With DFT-HSE06, we obtain for L10 FeNi (P4/mmm) an average DOS within approximately ±0.2 eV of the Fermi level of 0.371 states/eV per atom, a spin polarization P close to the Fermi level of -48.32 % and a maximum site-projected spin moment of 3.038 μB. Measurements on Fe0.5Ni0.5 (alloy, Fm-3m) find an ordered moment of 2.6 μB (for Fe, neutron diffraction and magnetometry).

With MACE-MPA-0 (machine-learned potential), we obtain for Hg$_{3}$Zn$_{5}$S$_{6}$Te$_{2}$ (P3m1) (uniaxially strained by -1% along [0001]) a V/N of 24.9 A^3/atom.